Within DD-PBE0 on HSE06 geometries, a substitutional Ca impurity at the Hf site neighboring an O-site vacancy in monoclinic HfO<sub>2</sub> (charge +1, spin 1/2, on the O site with 3 Hf at a mean 2.08 Å, about C1 symmetry, nucleus: O with 3 Hf at 2.02 to 2.15 Å, 2.93 Å from the atom with the most spin) (remark: this charge is never the stable one) is found to have an isotropic ¹⁷O hyperfine coupling a of -3.34 MHz, an axial ¹⁷O hyperfine coupling b (A∥ = a + 2b) of -4.42 MHz, a quadrupole coupling eQVzz/h of ¹⁷O of -0.94 MHz and a net spin on the atom (in its Voronoi cell) of 0.024 electrons. Within DD-PBE0 on HSE06 geometries, Ca on Al's site in alpha-Al2O3 in R-3c (charge +1, spin 1, about C1 symmetry, nucleus: O with 3 Al at 1.86 to 1.95 Å, 1 O at 2.14 Å and 1 Ca at 2.16 Å, 2.14 Å from the atom with the most spin) is found to have an isotropic ¹⁷O hyperfine coupling a of -35.9 MHz, an axial ¹⁷O hyperfine coupling b (A∥ = a + 2b) of -36.9 MHz, a quadrupole coupling eQVzz/h of ¹⁷O of -6.99 MHz and a net spin on the atom (in its Voronoi cell) of 0.439 electrons.